First-principles data

crystal, space group, system, method, remark, result
monoclinic SnGeTe2, "Cm, monoclinic", "neutral tin-on-germanium antisite (site 3 of 4), cell size N_atoms = 48", HSE06, -, mean outward shift of the defect site's first shell of neighbours 0.089 Å; largest shift of a host atom 0.119 Å
trigonal Y3Au2Ag3, "P31m, trigonal", "neutral yttrium-site vacancy, cell size N_atoms = 24", r2SCAN, -, mean outward shift of the defect site's first shell of neighbours 0.033 Å; largest shift of a host atom 0.300 Å
rhombohedral RaSrBr4, "R-3m, rhombohedral", "neutral strontium-site vacancy, cell size N_atoms = 24", r2SCAN, -, mean outward shift of the defect site's first shell of neighbours 0.112 Å; largest shift of a host atom 0.145 Å
Ga6As5Sb, Pm, "neutral Ga vacancy (site 6 of 6), 48-atom cell", r2SCAN, -, mean outward shift of the defect site's first shell of neighbours -0.261 Å; largest shift of a host atom 0.555 Å
Ti6Rh7Al16, Fm-3m, "neutral Al vacancy (9-fold site), 29-atom cell", r2SCAN, -, mean outward shift of the defect site's first shell of neighbours -0.023 Å; largest shift of a host atom 0.126 Å
triclinic Rb2SnZn2Te4, "P-1, triclinic", "neutral rubidium-site vacancy, cell size N_atoms = 27", PBEsol, -, mean outward shift of the defect site's first shell of neighbours -0.019 Å; largest shift of a host atom 0.144 Å
rhombohedral TiW2Mo4Al, "R-3m, rhombohedral", "neutral aluminum-on-titanium antisite, cell size N_atoms = 32", r2SCAN, -, mean outward shift of the defect site's first shell of neighbours 0.023 Å; largest shift of a host atom 0.035 Å
orthorhombic Cu14ZnGe, "Amm2, orthorhombic", "neutral copper-site vacancy (site 2 of 7), cell size N_atoms = 48", r2SCAN, -, mean outward shift of the defect site's first shell of neighbours -0.025 Å; largest shift of a host atom 0.043 Å
trigonal GaAl5N6, "P3m1, trigonal", "neutral aluminum-on-gallium antisite, cell size N_atoms = 48", r2SCAN, -, mean outward shift of the defect site's first shell of neighbours -0.050 Å; largest shift of a host atom 0.061 Å
tetragonal SrCuSi3, "I4mm, tetragonal", "neutral copper-site vacancy, cell size N_atoms = 25", r2SCAN, -, mean outward shift of the defect site's first shell of neighbours -0.024 Å; largest shift of a host atom 0.198 Å
orthorhombic InB3P2As2, "Amm2, orthorhombic", "neutral arsenic-site vacancy, cell size N_atoms = 72", r2SCAN, -, mean outward shift of the defect site's first shell of neighbours 0.102 Å; largest shift of a host atom 1.835 Å
orthorhombic Sc5GaN6, "Pmmm, orthorhombic", "neutral scandium-site vacancy (site 2 of 3), cell size N_atoms = 48", r2SCAN, -, mean outward shift of the defect site's first shell of neighbours 0.111 Å; largest shift of a host atom 0.138 Å
Ba2Ag4SnGe3, P-4m2, "neutral Ag vacancy (site 2 of 3), 40-atom cell", r2SCAN, -, mean outward shift of the defect site's first shell of neighbours 0.079 Å; largest shift of a host atom 0.101 Å
monoclinic SrCa2YSe4, "P2/m, monoclinic", "neutral strontium-site vacancy, cell size N_atoms = 32", r2SCAN, -, mean outward shift of the defect site's first shell of neighbours -0.011 Å; largest shift of a host atom 0.092 Å
tetragonal ScPd5In4, "P4/mmm, tetragonal", "neutral palladium-site vacancy (site 1 of 3), cell size N_atoms = 40", r2SCAN, -, mean outward shift of the defect site's first shell of neighbours -0.026 Å; largest shift of a host atom 0.053 Å
rhombohedral Ca3MnNiO6, "R-3c, rhombohedral", "neutral manganese-site vacancy, cell size N_atoms = 44", r2SCAN, not the ground state, mean outward shift of the defect site's first shell of neighbours 0.135 Å; largest shift of a host atom 0.564 Å
monoclinic Ga7As2Sb5, "Cm, monoclinic", "neutral antimony-on-gallium antisite (site 6 of 7), cell size N_atoms = 42", r2SCAN, -, mean outward shift of the defect site's first shell of neighbours 0.230 Å; largest shift of a host atom 0.310 Å
tetragonal CaIn6Ga, "P4/mmm, tetragonal", "neutral gallium-site vacancy, cell size N_atoms = 32", r2SCAN, -, mean outward shift of the defect site's first shell of neighbours -0.041 Å; largest shift of a host atom 0.085 Å
rhombohedral La4Te3S, "R-3m, rhombohedral", "neutral sulfur-site vacancy, cell size N_atoms = 32", r2SCAN, -, mean outward shift of the defect site's first shell of neighbours 0.095 Å; largest shift of a host atom 0.096 Å
WMoRh2Co4, Amm2, "neutral Co-on-W antisite, 32-atom cell", r2SCAN, -, mean outward shift of the defect site's first shell of neighbours -0.018 Å; largest shift of a host atom 0.027 Å
tetragonal NbPd6Zn, "P4/mmm, tetragonal", "neutral palladium-site vacancy (next to 4 Nb and 8 Pd), cell size N_atoms = 32", r2SCAN, -, mean outward shift of the defect site's first shell of neighbours -0.057 Å; largest shift of a host atom 0.075 Å
trigonal La3Rh9B2Ge, "P-3m1, trigonal", "neutral rhodium-site vacancy (10-fold site), cell size N_atoms = 30", r2SCAN, doubtful: the result may have an error that comes from the set-up or the analysis, mean outward shift of the defect site's first shell of neighbours -0.245 Å
tetragonal Y2MnIr4Si3, "P-4m2, tetragonal", "neutral yttrium-site vacancy, cell size N_atoms = 30", r2SCAN, not the ground state, mean outward shift of the defect site's first shell of neighbours -0.015 Å; largest shift of a host atom 0.151 Å
trigonal K2CuIrH6, "P-3m1, trigonal", "neutral iridium-site vacancy, cell size N_atoms = 60", r2SCAN, -, mean outward shift of the defect site's first shell of neighbours 0.393 Å; largest shift of a host atom 0.590 Å
Hf2Cr3Ir, P63/mmc, "neutral Hf vacancy, 36-atom cell", r2SCAN, -, mean outward shift of the defect site's first shell of neighbours -0.018 Å; largest shift of a host atom 0.196 Å
monoclinic Ba3Pt7B2, "C2/m, monoclinic", "neutral platinum-site vacancy (13-fold site), cell size N_atoms = 36", r2SCAN, doubtful: a label or description may not fit the structure that was computed, mean outward shift of the defect site's first shell of neighbours 0.092 Å
tetragonal TiRh4Al3, "P4/mmm, tetragonal", "neutral aluminum-site vacancy (site 2 of 3), cell size N_atoms = 32", r2SCAN, -, mean outward shift of the defect site's first shell of neighbours 0.009 Å; largest shift of a host atom 0.068 Å
tetragonal CaRhGeSi2, "I4mm, tetragonal", "neutral calcium-site vacancy, cell size N_atoms = 25", r2SCAN, -, mean outward shift of the defect site's first shell of neighbours -0.036 Å; largest shift of a host atom 0.132 Å
monoclinic In3Al4P6As, "Cm, monoclinic", "neutral indium-site vacancy (site 3 of 3), cell size N_atoms = 42", r2SCAN, -, mean outward shift of the defect site's first shell of neighbours -0.119 Å; largest shift of a host atom 0.339 Å
tetragonal BaZnIn6, "P4/mmm, tetragonal", "neutral barium-site vacancy, cell size N_atoms = 32", r2SCAN, -, mean outward shift of the defect site's first shell of neighbours -0.041 Å; largest shift of a host atom 0.106 Å
CdSnSiO5, C2/c, "neutral Si vacancy, 48-atom cell", HSE06, -, mean outward shift of the defect site's first shell of neighbours -0.053 Å; largest shift of a host atom 0.749 Å
orthorhombic Ga4P3As, "Cmc2_1, orthorhombic", "neutral arsenic-on-phosphorus antisite (site 1 of 2), cell size N_atoms = 32", r2SCAN, -, mean outward shift of the defect site's first shell of neighbours 0.058 Å; largest shift of a host atom 0.063 Å